{"formula": "Ta8Pt", "sg": "I4/mmm", "case": "(1 0 0) slab, 4.8 Å film", "xc": "r²SCAN", "γ_surf [J m⁻²]": 3.27}
{"formula": "InGaAsSb", "sg": "P4mm", "case": "(110) surface, 16.1 Å film", "xc": "HSE06", "remark": "doubtful: it includes the strain energy of another functional's geometry", "γ_surf [J m⁻²]": 0.17}
{"formula": "Ca2Mg3La", "sg": "P4/mmm", "case": "(110) surface, 11.0 Å film", "xc": "MS-PBEl", "remark": "doubtful: it includes the strain energy of another functional's geometry", "γ_surf [J m⁻²]": 0.63}
{"formula": "Pd4Te", "sg": "P-421c", "case": "(001) surface, 5.7 Å film", "xc": "PET-OMat-S (machine-learned potential)", "γ_surf [J m⁻²]": 0.99}
{"formula": "CeCuOS", "sg": "P4/nmm", "case": "(100) surface, 3.8 Å film", "xc": "HSE06", "remark": "doubtful: it includes the strain energy of another functional's geometry", "γ_surf [J m⁻²]": 0.72}
{"formula": "Pb3Sn2Se4Te", "sg": "R3m", "case": "(11-20) slab, 4.3 Å film", "xc": "r²SCAN", "γ_surf [J m⁻²]": 0.18}
{"formula": "Zr4NO", "sg": "I41md", "case": "(1 1 0) slab, 5.4 Å film", "xc": "WC", "remark": "doubtful: it includes the strain energy of another functional's geometry", "γ_surf [J m⁻²]": 2.52}
{"formula": "Sr3CaZn2", "sg": "P4mm", "case": "(1 1 0) slab, 10.9 Å film", "xc": "HSE06", "remark": "doubtful: it includes the strain energy of another functional's geometry", "γ_surf [J m⁻²]": 0.46}
{"formula": "Hf3C2N", "sg": "P-3m1", "case": "(10-10) slab, 11.2 Å film", "xc": "vdW-DF3-opt2", "remark": "doubtful: it includes the strain energy of another functional's geometry", "γ_surf [J m⁻²]": 4.25}
{"formula": "CaCoTeO5", "sg": "C2/c", "case": "(0 1 0) slab, 9.2 Å film", "xc": "r²SCAN", "γ_surf [J m⁻²]": 1.68}
{"formula": "SrAu2Al2", "sg": "I4/mmm", "case": "(1 0 0) slab, 6.5 Å film", "xc": "r2SCAN+SOC", "γ_surf [J m⁻²]": 1.08}
{"formula": "InAl2P2Sb", "sg": "P3m1", "case": "(11-20) surface, 8.1 Å film", "xc": "r2SCAN+SOC", "γ_surf [J m⁻²]": 0.50}
{"formula": "Ag4Zn5Al", "sg": "P4/mmm", "case": "(1 1 0) slab, 7.9 Å film", "xc": "LDA", "remark": "doubtful: it includes the strain energy of another functional's geometry", "γ_surf [J m⁻²]": 1.25}
{"formula": "AgAsO3", "sg": "C2/m", "case": "(1 1 0) slab, 4.1 Å film", "xc": "MACE-MPA-0 (machine-learned potential)", "γ_surf [J m⁻²]": 0.20}
{"formula": "B11 TiAu", "case": "(1 0 0) slab, 5.0 Å film", "xc": "HISS", "remark": "doubtful: it includes the strain energy of another functional's geometry", "γ_surf [J m⁻²]": 2.13}
{"formula": "Rh2Cu5", "sg": "C2/c", "case": "(1 0 0) slab, 11.4 Å film", "xc": "r²SCAN", "γ_surf [J m⁻²]": 1.91}
{"formula": "CaH2PbO2Br2", "sg": "Cm", "case": "(0 1 0) slab, 5.8 Å film", "xc": "r2SCAN+rVV10", "remark": "doubtful: it includes the strain energy of another functional's geometry", "γ_surf [J m⁻²]": 0.57}
{"formula": "Ti2CrCN2", "sg": "Immm", "case": "(0 0 1) slab, 13.3 Å film", "xc": "GGA-PBEsol", "γ_surf [J m⁻²]": 2.75}
{"formula": "La8Ag2Al", "sg": "C2/m", "case": "(0 1 0) slab, 7.7 Å film", "xc": "GGA-PBEsol", "remark": "doubtful: the cells may differ in a second way, such as a distortion that only some of them made, so their differences needn't come from the stated change", "γ_surf [J m⁻²]": 0.90}
{"formula": "Y2Ge5", "sg": "Pmmn", "case": "(100) surface, 9.7 Å film", "xc": "PET-OMat-S (machine-learned potential)", "γ_surf [J m⁻²]": 0.96}
{"formula": "barium manganese fluoride", "sg": "Cmc21", "case": "(0 1 0) slab, 15.1 Å film", "xc": "r²SCAN", "remark": "not the ground state", "γ_surf [J m⁻²]": 0.38}
{"formula": "Ag4CuIn3", "sg": "P3m1", "case": "(11-20) slab, 4.6 Å film", "xc": "GGA-PBEsol", "γ_surf [J m⁻²]": 0.81}
{"formula": "BaMg3", "sg": "P63/mmc", "case": "(10-11) slab, 8.2 Å film", "xc": "PET-MAD-S 1.6 (machine-learned potential)", "remark": "doubtful: the cell, or its vacuum, may be too small for this result", "γ_surf [J m⁻²]": 0.47}
{"formula": "TiNb2C2", "sg": "C2/c", "case": "(110) surface, 4.4 Å film", "xc": "r²SCAN", "γ_surf [J m⁻²]": 2.98}
{"formula": "Zr3NbAl2C2", "sg": "P3m1", "case": "(11-20) slab, 6.5 Å film", "xc": "GGA-PBEsol", "γ_surf [J m⁻²]": 2.26}
{"formula": "CaNbB4", "sg": "P6/mmm", "case": "(11-20) slab, 9.3 Å film", "xc": "r²SCAN", "γ_surf [J m⁻²]": 2.53}
{"formula": "PbCd4Te5", "sg": "Imm2", "case": "(100) surface, 4.6 Å film", "xc": "HSE06", "γ_surf [J m⁻²]": 0.17}
{"formula": "Mn2Ga2Si", "sg": "P-3m1", "case": "(0001) slab, 10.0 Å film", "xc": "HSE06", "remark": "doubtful: it includes the strain energy of another functional's geometry", "γ_surf [J m⁻²]": 1.11}
{"formula": "Ag9Cu", "sg": "Pmmm", "case": "(1 1 0) slab, 6.9 Å film", "xc": "HSE06", "remark": "doubtful: it includes the strain energy of another functional's geometry", "γ_surf [J m⁻²]": 0.77}
{"formula": "SrOs2O6", "sg": "P-31m", "case": "(10-11) slab, 6.8 Å film", "xc": "vdW-DF3-opt2", "remark": "doubtful: it includes the strain energy of another functional's geometry", "γ_surf [J m⁻²]": 0.87}
{"formula": "Ca4Ag2ZnGa", "sg": "R-3m", "case": "(11-20) slab, 7.7 Å film", "xc": "GGA-PBEsol", "γ_surf [J m⁻²]": 0.77}
{"formula": "CuSbS", "sg": "Pnma", "case": "(0 1 0) slab, 7.9 Å film", "xc": "r²SCAN", "γ_surf [J m⁻²]": 0.40}